{"formula": "Ba2Zn7Al", "sg": "P-4m2", "xc": "LDA", "DOS near EF (about ±0.4 eV) [states/eV per atom]": 0.618}
{"formula": "Ca3Pt8In", "sg": "Cm", "case": "Sc substituting for Ca (next to 4 Ca and 12 Pt), 1 in 9", "xc": "HSEsol", "DOS near EF (about ±0.4 eV) [states/eV per atom]": 0.383}
{"formula": "TaNbSnTe6", "sg": "Cm", "xc": "rSCAN", "DOS near EF (about ±0.4 eV) [states/eV per atom]": 0.486}
{"formula": "Ti10CuSb5", "sg": "C2", "case": "point defect V_Ti (q = 0) (6-fold site), 32-atom simulation cell", "xc": "optPBE-vdW", "DOS near EF (about ±0.4 eV) [states/eV per atom]": 1.089}
{"formula": "CaAuF4", "sg": "I4/mcm", "case": "point defect V_Au (q = 0), 24-atom simulation cell", "xc": "HSE03", "remark": "doubtful: the average over energy may be far from the value at the Fermi level itself, and can even change the other way", "DOS near EF (about ±0.4 eV) [states/eV per atom]": 0.301}
{"formula": "Pt3Ni4Al7", "sg": "P4/mmm", "xc": "PBEsol", "DOS near EF (about ±0.4 eV) [states/eV per atom]": 0.413}
{"formula": "TaGeTe4", "sg": "Cmc21", "xc": "r2SCAN+D3(BJ)", "DOS near EF (about ±0.4 eV) [states/eV per atom]": 0.375}
{"formula": "Ca2Pt3CuAs4", "sg": "C222", "xc": "optPBE-vdW", "DOS near EF (about ±0.4 eV) [states/eV per atom]": 0.353}
{"formula": "ordered Ta0.5Nb1.5CN", "sg": "P-6m2", "case": "point defect V_Ta (q = 0), 32-atom simulation cell", "xc": "LDA", "DOS near EF (about ±0.4 eV) [states/eV per atom]": 0.339}
{"formula": "MnFe4Co2", "sg": "Fmm2", "case": "point defect Ru_Fe (next to 6 Fe and 2 Mn), x_Ru = 12.5%", "xc": "GAM", "DOS near EF (about ±0.4 eV) [states/eV per atom]": 0.926, "spin polarization around the Fermi energy [%]": -22.17, "net spin magnetization integrated over the cell [μB]": 31.59, "maximum local spin moment [μB]": 2.792}
{"formula": "YMn2B2", "sg": "I4/mmm", "case": "point defect Ga_B, substitution level 1/10", "xc": "LDA", "DOS near EF (about ±0.4 eV) [states/eV per atom]": 0.691, "spin polarization around the Fermi energy [%]": -0.49, "net spin magnetization integrated over the cell [μB]": 17.51, "maximum local spin moment [μB]": 2.082}
{"formula": "Y2PtAl6Ge4", "sg": "R-3m", "case": "point defect As_Ge (7-fold site), substitution level 1/16", "xc": "PBEsol", "DOS near EF (about ±0.4 eV) [states/eV per atom]": 0.260}
{"formula": "W2MoReS8", "sg": "Imm2", "case": "point defect Bi_W, substitution level 1/4", "xc": "r²SCAN", "DOS near EF (about ±0.4 eV) [states/eV per atom]": 0.365}
{"formula": "Ir3Rh2", "sg": "I4/mmm", "case": "point defect V_Ir (q = 0) (next to 8 Ir and 4 Rh), 25-atom simulation cell", "xc": "HSE06", "DOS near EF (about ±0.4 eV) [states/eV per atom]": 0.797}
{"formula": "CuNb2Se6", "case": "isolated sheet", "xc": "mBEEF", "DOS near EF (about ±0.4 eV) [states/eV per atom]": 0.349}
{"formula": "Ca2AgGa3Ge4", "sg": "C222", "xc": "LDA", "DOS near EF (about ±0.4 eV) [states/eV per atom]": 0.321}
{"formula": "PdW15", "sg": "Cmmm", "case": "middle pair", "xc": "PBEsol", "DOS near EF (about ±0.4 eV) [states/eV per atom]": 0.579}
{"formula": "Pt5NiP", "sg": "P4/mmm", "xc": "rev-vdW-DF2", "remark": "not the ground state; doubtful", "DOS near EF (about ±0.4 eV) [states/eV per atom]": 1.173}
{"formula": "Ti3Mo4RuN8", "sg": "Cm", "case": "point defect O_i (q = 0), 32-atom simulation cell", "xc": "PBEsol", "DOS near EF (about ±0.4 eV) [states/eV per atom]": 0.344}
{"formula": "LaZnGa3", "sg": "I4mm", "case": "point defect Li_Ga (5-fold site), substitution level 1/15", "xc": "TM", "DOS near EF (about ±0.4 eV) [states/eV per atom]": 0.297}
{"formula": "SrPt2In2", "sg": "P21/m", "xc": "r2SCAN+D3(BJ)-ATM", "DOS near EF (about ±0.4 eV) [states/eV per atom]": 0.446}
{"formula": "Nb2Co2Al", "sg": "C2/m", "xc": "optB88-vdW", "DOS near EF (about ±0.4 eV) [states/eV per atom]": 1.017}
{"formula": "ZrNbRu2", "sg": "P4/mmm", "xc": "r²SCAN", "DOS near EF (about ±0.4 eV) [states/eV per atom]": 0.931}
{"formula": "MgTiRhPt", "sg": "P-42m", "xc": "HSE06", "remark": "doubtful", "DOS near EF (about ±0.4 eV) [states/eV per atom]": 0.447}